Computed values

GaAgPd2 [#139]; r2SCAN; average DOS within approximately ±0.2 eV of the Fermi level: 0.241 states/eV per atom; average Fermi velocity: 10.44 10⁵ m/s
AlNaPH [#186], at 5 GPa; AK13; computed Eg: 3.67 eV
Al2InAsSb2 [#156]; PBEsol; lowest optical-branch frequency at the BZ center (negative for an imaginary mode): 35.68 1/cm
SiS [#36], +1% biaxial strain in the (010) plane; LDA; computed Eg^dir: 0.718 eV
NiCoLaP2 [#119], +2% biaxial strain in the (001) plane; PBEsol+DMFT; maximum dynamically screened moment of a d shell in the paramagnetic state: 0.459 Bohr magnetons; maximum instantaneous local moment of a d shell: 1.443 Bohr magnetons; quasiparticle mass renormalization: 1.471
Sr2ZnAs2 [P3m1]; PET-OMat-S (machine-learned potential) (remark: without LO-TO splitting); highest-frequency Γ mode without LO–TO splitting: 170 1/cm
Al5P2AsSb2 [R3m], -3% biaxial strain in the (0001) plane; r2SCAN; ε⊥ (normal to the (0001) plane): 1.526 %
RuLaBa2O6 [#2], at 4 GPa; B3PW91 (remark: not the ground state); net magnetic moment μ: 0.30 Bohr magnetons per atom
SrCaGe2Se4 [P2/m], -2.4% biaxial strain in the (001) plane; WC; volume per atom: 24.6 Å³/atom
Al3In4Sb6As [#160]; r2SCAN; volume per atom: 31.7 Å³/atom
ZrSe [Cmcm]; r2SCAN-L; volume per atom: 20.1 Å³/atom
CuAg7 [#225]; PBEsol; Hill-averaged Poisson ratio: 0.348; polycrystalline P-wave velocity: 4.101 km/s; transverse acoustic velocity vT in polycrystalline form: 1.980 km/s; Debye temperature from elastic wave velocities: 262.6 K
CaSr4 [R-3m]; PBEsol (remark: without LO-TO splitting); highest-frequency Γ mode without LO–TO splitting: 120 1/cm
In2ZrF6 [P-3m1], -1.2% biaxial strain in the (0001) plane; HSE06; computed Eg^dir: 4.457 eV
Mo3Ta2Ti [#123]; r2SCAN; lowest optical-branch frequency at the BZ center (negative for an imaginary mode): 57.87 1/cm
ZnCs2GeTe4 [#121]; r2SCAN; lowest optical-branch frequency at the BZ center (negative for an imaginary mode): 37.12 1/cm
Mo2VTa [#12]; PBEsol; average DOS within approximately ±0.2 eV of the Fermi level: 0.813 states/eV per atom; average Fermi velocity: 5.436 10⁵ m/s; arithmetic mean of the Voigt and Reuss shear moduli: 86.16 GPa; Young's modulus (Voigt–Reuss–Hill average): 230.9 GPa; unscreened plasma energy averaged over polarisation directions: 7.555 eV; orientationally averaged ρλ figure of merit: 6.262 10⁻¹⁶ Ω m²
Y2SbSe [#166]; r2SCAN; Debye temperature from elastic wave velocities: 301.7 K
RbClF [#139], on the lattice of KClF; B1WC; computed Eg: 4.60 eV
Al2B3P4As [#160]; PET-OMAD-S (machine-learned potential) (remark: without LO-TO splitting); highest-frequency Γ mode without LO–TO splitting: 749 1/cm
Cu2Ni [#164], +0.75% uniaxial strain along [11-20]; HSE06 (remark: without LO-TO splitting); highest-frequency Γ mode without LO–TO splitting: 248 1/cm
GaCu2TiLa [#119]; vdW-DF-cx; volume per atom: 18.2 Å³/atom
Sb3GaP4 [#156]; LDA (remark: doubtful: it relaxed to a cell whose proportions differ from the given one's by over 8%); lowest optical-branch frequency at the BZ center (negative for an imaginary mode): -26.14 1/cm
BiAgFr2Br3Cl3 [#42]; optB88-vdW; electron effective mass m*: 0.33 m0